Relaxed structures from a DFT study of these cases, among others:
- an antiparallel bilayer of H-WTe2 on PtS2 in AbC AcA stacking; sites lettered from the bottom, anions in capitals, strained to a common lattice
- an antiparallel bilayer of H-WTe2 on PtS2 in AbC BaB stacking; sites lettered from the bottom, anions in capitals, strained to a common lattice
- an antiparallel bilayer of H-WTe2 on PtS2 midway between AbC AcA and AbC BaB stacking; sites lettered from the bottom, anions in capitals, strained to a common lattice
- an antiparallel bilayer of H-WTe2 on PtS2 in AbC CbC stacking; sites lettered from the bottom, anions in capitals, strained to a common lattice
- an antiparallel bilayer of H-WTe2 on PtS2 sliding from AbC AcA to AbC BaB stacking; sites lettered from the bottom, anions in capitals, strained to a common lattice
- an antiparallel bilayer of H-WTe2 on PtS2 with its upper layer shifted 1/6 of the cell's long diagonal from AbC CbC stacking; sites lettered from the bottom, anions in capitals, strained to a common lattice
- an antiparallel bilayer of H-WTe2 on PtS2 with its upper layer shifted 5/12 of the cell's long diagonal from AbC CbC stacking; sites lettered from the bottom, anions in capitals, strained to a common lattice
- an antiparallel bilayer of H-WTe2 on PtS2 with its upper layer shifted 7/12 of the cell's long diagonal from AbC CbC stacking; sites lettered from the bottom, anions in capitals, strained to a common lattice

They can include metastable forms, forms that only their symmetry keeps from distorting, and reference structures, such as a clean host or a free molecule. Many lattices were held, and may come from another functional.

A free-standing sheet (1 Pt, 2 S, 2 Te and 1 W atoms), relaxed in r2SCAN+rVV10:
6
Lattice="3.0603 -1.7669 0 3.0603 1.7669 0 0 0 24" pbc="T T F"
S 0 0 6.966
Pt 2.04 0 8.21
S 4.08 0 9.454
Te 4.08 0 13.429
W 2.04 0 15.233
Te 4.08 0 17.035

A free-standing sheet (1 Pt, 2 S, 2 Te and 1 W atoms), relaxed in r2SCAN+rVV10 with the layers' lateral shift held:
6
Lattice="3.0603 -1.7669 0 3.0603 1.7669 0 0 0 24" pbc="T T F"
S 0.001 0 7.122
Pt 2.042 0 8.367
S 4.077 0 9.611
Te 5.105 0 13.272
W 3.06 0 15.076
Te 5.096 0 16.878

A free-standing sheet (1 Pt, 2 S, 2 Te and 1 W atoms), relaxed in r2SCAN+rVV10:
6
Lattice="3.0603 -1.7669 0 3.0603 1.7669 0 0 0 24" pbc="T T F"
S 0 0 7.376
Pt 2.04 0 8.625
S 4.08 0 9.864
Te 0 0 13.018
W 4.08 0 14.821
Te 0 0 16.623

A free-standing sheet (1 Pt, 2 S, 2 Te and 1 W atoms), relaxed in r2SCAN+rVV10 with the layers' lateral shift held:
6
Lattice="3.0603 -1.7669 0 3.0603 1.7669 0 0 0 24" pbc="T T F"
S 0 0 7.326
Pt 2.038 0 8.574
S 4.083 0 9.815
Te 0.507 0 13.067
W 4.59 0 14.871
Te 0.513 0 16.673

A free-standing sheet (1 Pt, 2 S, 2 Te and 1 W atoms), relaxed in r2SCAN+rVV10 with the layers' lateral shift held:
6
Lattice="3.0603 -1.7669 0 3.0603 1.7669 0 0 0 24" pbc="T T F"
S 0.001 0 7.271
Pt 2.038 0 8.518
S 4.081 0 9.761
Te 1.02 0 13.123
W 5.1 0 14.926
Te 1.021 0 16.728

A free-standing sheet (1 Pt, 2 S, 2 Te and 1 W atoms), relaxed in r2SCAN+rVV10 with the layers' lateral shift held:
6
Lattice="3.0603 -1.7669 0 3.0603 1.7669 0 0 0 24" pbc="T T F"
S 0.001 0 7.282
Pt 2.04 0 8.528
S 4.08 0 9.772
Te 1.532 0 13.112
W 5.61 0 14.915
Te 1.529 0 16.718

A free-standing sheet (1 Pt, 2 S, 2 Te and 1 W atoms), relaxed in r2SCAN+rVV10:
6
Lattice="3.0603 -1.7669 0 3.0603 1.7669 0 0 0 24" pbc="T T F"
S 0 0 7.309
Pt 2.04 0 8.555
S 4.08 0 9.8
Te 2.04 0 13.085
W 0 0 14.887
Te 2.04 0 16.69

A free-standing sheet (1 Pt, 2 S, 2 Te and 1 W atoms), relaxed in r2SCAN+rVV10 with the layers' lateral shift held:
6
Lattice="3.0603 -1.7669 0 3.0603 1.7669 0 0 0 24" pbc="T T F"
S 6.119 0 7.114
Pt 2.039 0 8.359
S 4.083 0 9.604
Te 3.056 0 13.28
W 1.021 0 15.084
Te 3.064 0 16.886

A free-standing sheet (1 Pt, 2 S, 2 Te and 1 W atoms), relaxed in rev-vdW-DF2:
6
Lattice="3.0646 -1.7693 0 3.0646 1.7693 0 0 0 24" pbc="T T F"
S 0 0 6.989
Pt 2.043 0 8.244
S 4.086 0 9.499
Te 4.086 0 13.374
W 2.043 0 15.194
Te 4.086 0 17.01

A free-standing sheet (1 Pt, 2 S, 2 Te and 1 W atoms), relaxed in rev-vdW-DF2 with the layers' lateral shift held:
6
Lattice="3.0646 -1.7693 0 3.0646 1.7693 0 0 0 24" pbc="T T F"
S 0.001 0 7.147
Pt 2.046 0 8.403
S 4.082 0 9.657
Te 5.113 0 13.216
W 3.064 0 15.035
Te 5.103 0 16.852

A free-standing sheet (1 Pt, 2 S, 2 Te and 1 W atoms), relaxed in rev-vdW-DF2:
6
Lattice="3.0646 -1.7693 0 3.0646 1.7693 0 0 0 24" pbc="T T F"
S 0 0 7.423
Pt 2.043 0 8.683
S 4.086 0 9.932
Te 0 0 12.939
W 4.086 0 14.758
Te 0 0 16.575

A free-standing sheet (1 Pt, 2 S, 2 Te and 1 W atoms), relaxed in rev-vdW-DF2 with the layers' lateral shift held:
6
Lattice="3.0646 -1.7693 0 3.0646 1.7693 0 0 0 24" pbc="T T F"
S 0 0 7.365
Pt 2.04 0 8.624
S 4.089 0 9.875
Te 0.507 0 12.997
W 4.597 0 14.816
Te 0.514 0 16.633

A free-standing sheet (1 Pt, 2 S, 2 Te and 1 W atoms), relaxed in rev-vdW-DF2 with the layers' lateral shift held:
6
Lattice="3.0646 -1.7693 0 3.0646 1.7693 0 0 0 24" pbc="T T F"
S 0.001 0 7.306
Pt 2.041 0 8.563
S 4.087 0 9.816
Te 1.021 0 13.057
W 5.107 0 14.875
Te 1.023 0 16.693

A free-standing sheet (1 Pt, 2 S, 2 Te and 1 W atoms), relaxed in rev-vdW-DF2 with the layers' lateral shift held:
6
Lattice="3.0646 -1.7693 0 3.0646 1.7693 0 0 0 24" pbc="T T F"
S 0.002 0 7.315
Pt 2.042 0 8.571
S 4.085 0 9.826
Te 1.534 0 13.048
W 5.618 0 14.866
Te 1.531 0 16.684

A free-standing sheet (1 Pt, 2 S, 2 Te and 1 W atoms), relaxed in rev-vdW-DF2:
6
Lattice="3.0646 -1.7693 0 3.0646 1.7693 0 0 0 24" pbc="T T F"
S 0 0 7.344
Pt 2.043 0 8.6
S 4.086 0 9.857
Te 2.043 0 13.018
W 0 0 14.836
Te 2.043 0 16.654

A free-standing sheet (1 Pt, 2 S, 2 Te and 1 W atoms), relaxed in rev-vdW-DF2 with the layers' lateral shift held:
6
Lattice="3.0646 -1.7693 0 3.0646 1.7693 0 0 0 24" pbc="T T F"
S 6.127 0 7.136
Pt 2.042 0 8.391
S 4.089 0 9.645
Te 3.06 0 13.227
W 1.022 0 15.047
Te 3.069 0 16.864

A free-standing sheet (1 Pt, 2 S, 2 Te and 1 W atoms), relaxed in optB86b-vdW:
6
Lattice="3.0618 -1.7677 0 3.0618 1.7677 0 0 0 24" pbc="T T F"
S 0 0 6.987
Pt 2.041 0 8.242
S 4.082 0 9.499
Te 4.082 0 13.375
W 2.041 0 15.196
Te 4.082 0 17.013

A free-standing sheet (1 Pt, 2 S, 2 Te and 1 W atoms), relaxed in optB86b-vdW with the layers' lateral shift held:
6
Lattice="3.0618 -1.7677 0 3.0618 1.7677 0 0 0 24" pbc="T T F"
S 0.001 0 7.142
Pt 2.044 0 8.399
S 4.079 0 9.654
Te 5.108 0 13.22
W 3.061 0 15.04
Te 5.098 0 16.857

A free-standing sheet (1 Pt, 2 S, 2 Te and 1 W atoms), relaxed in optB86b-vdW:
6
Lattice="3.0618 -1.7677 0 3.0618 1.7677 0 0 0 24" pbc="T T F"
S 0 0 7.416
Pt 2.041 0 8.678
S 4.082 0 9.928
Te 0 0 12.945
W 4.082 0 14.764
Te 0 0 16.581

A free-standing sheet (1 Pt, 2 S, 2 Te and 1 W atoms), relaxed in optB86b-vdW with the layers' lateral shift held:
6
Lattice="3.0618 -1.7677 0 3.0618 1.7677 0 0 0 24" pbc="T T F"
S 0 0 7.359
Pt 2.038 0 8.618
S 4.085 0 9.87
Te 0.507 0 13.003
W 4.593 0 14.822
Te 0.514 0 16.639

A free-standing sheet (1 Pt, 2 S, 2 Te and 1 W atoms), relaxed in optB86b-vdW with the layers' lateral shift held:
6
Lattice="3.0618 -1.7677 0 3.0618 1.7677 0 0 0 24" pbc="T T F"
S 0.001 0 7.3
Pt 2.039 0 8.558
S 4.083 0 9.812
Te 1.02 0 13.062
W 5.103 0 14.881
Te 1.022 0 16.699

A free-standing sheet (1 Pt, 2 S, 2 Te and 1 W atoms), relaxed in optB86b-vdW with the layers' lateral shift held:
6
Lattice="3.0618 -1.7677 0 3.0618 1.7677 0 0 0 24" pbc="T T F"
S 0.002 0 7.309
Pt 2.04 0 8.566
S 4.081 0 9.823
Te 1.532 0 13.052
W 5.613 0 14.871
Te 1.53 0 16.689

A free-standing sheet (1 Pt, 2 S, 2 Te and 1 W atoms), relaxed in optB86b-vdW:
6
Lattice="3.0618 -1.7677 0 3.0618 1.7677 0 0 0 24" pbc="T T F"
S 0 0 7.338
Pt 2.041 0 8.596
S 4.082 0 9.854
Te 2.041 0 13.023
W 0 0 14.842
Te 2.041 0 16.66

A free-standing sheet (1 Pt, 2 S, 2 Te and 1 W atoms), relaxed in optB86b-vdW with the layers' lateral shift held:
6
Lattice="3.0618 -1.7677 0 3.0618 1.7677 0 0 0 24" pbc="T T F"
S 6.122 0 7.131
Pt 2.04 0 8.387
S 4.085 0 9.644
Te 3.057 0 13.231
W 1.021 0 15.051
Te 3.066 0 16.868

A free-standing sheet (1 Pt, 2 S, 2 Te and 1 W atoms), relaxed in LDA:
6
Lattice="3.0279 -1.7482 0 3.0279 1.7482 0 0 0 24" pbc="T T F"
S 0 0 7.032
Pt 2.019 0 8.261
S 4.037 0 9.492
Te 4.037 0 13.371
W 2.019 0 15.17
Te 4.037 0 16.968

A free-standing sheet (1 Pt, 2 S, 2 Te and 1 W atoms), relaxed in LDA with the layers' lateral shift held:
6
Lattice="3.0279 -1.7482 0 3.0279 1.7482 0 0 0 24" pbc="T T F"
S 0.001 0 7.212
Pt 2.021 0 8.443
S 4.034 0 9.673
Te 5.051 0 13.189
W 3.028 0 14.99
Te 5.043 0 16.787

A free-standing sheet (1 Pt, 2 S, 2 Te and 1 W atoms), relaxed in LDA:
6
Lattice="3.0279 -1.7482 0 3.0279 1.7482 0 0 0 24" pbc="T T F"
S 0 0 7.543
Pt 2.019 0 8.78
S 4.037 0 10.005
Te 0 0 12.856
W 4.037 0 14.657
Te 0 0 16.453

A free-standing sheet (1 Pt, 2 S, 2 Te and 1 W atoms), relaxed in LDA with the layers' lateral shift held:
6
Lattice="3.0279 -1.7482 0 3.0279 1.7482 0 0 0 24" pbc="T T F"
S 0 0 7.477
Pt 2.015 0 8.712
S 4.041 0 9.939
Te 0.501 0 12.922
W 4.542 0 14.723
Te 0.509 0 16.52

A free-standing sheet (1 Pt, 2 S, 2 Te and 1 W atoms), relaxed in LDA with the layers' lateral shift held:
6
Lattice="3.0279 -1.7482 0 3.0279 1.7482 0 0 0 24" pbc="T T F"
S 0.001 0 7.402
Pt 2.016 0 8.635
S 4.038 0 9.865
Te 1.008 0 12.998
W 5.046 0 14.798
Te 1.011 0 16.595

A free-standing sheet (1 Pt, 2 S, 2 Te and 1 W atoms), relaxed in LDA with the layers' lateral shift held:
6
Lattice="3.0279 -1.7482 0 3.0279 1.7482 0 0 0 24" pbc="T T F"
S 0.002 0 7.41
Pt 2.018 0 8.641
S 4.036 0 9.874
Te 1.515 0 12.991
W 5.551 0 14.79
Te 1.513 0 16.588

A free-standing sheet (1 Pt, 2 S, 2 Te and 1 W atoms), relaxed in LDA:
6
Lattice="3.0279 -1.7482 0 3.0279 1.7482 0 0 0 24" pbc="T T F"
S 0 0 7.443
Pt 2.019 0 8.674
S 4.037 0 9.909
Te 2.019 0 12.957
W 0 0 14.756
Te 2.019 0 16.555

A free-standing sheet (1 Pt, 2 S, 2 Te and 1 W atoms), relaxed in LDA with the layers' lateral shift held:
6
Lattice="3.0279 -1.7482 0 3.0279 1.7482 0 0 0 24" pbc="T T F"
S 6.054 0 7.196
Pt 2.017 0 8.426
S 4.04 0 9.658
Te 3.024 0 13.205
W 1.01 0 15.005
Te 3.031 0 16.803

A free-standing sheet (1 Pt, 2 S, 2 Te and 1 W atoms), relaxed in r2SCAN+rVV10 with the layers' lateral shift held:
6
Lattice="3.0603 -1.7669 0 3.0603 1.7669 0 0 0 24" pbc="T T F"
S 3.061 1.765 7.203
Pt 2.039 -0.002 8.449
S 4.081 0.004 9.692
Te 1.02 0.437 13.191
W 5.1 0.442 14.995
Te 1.021 0.446 16.797
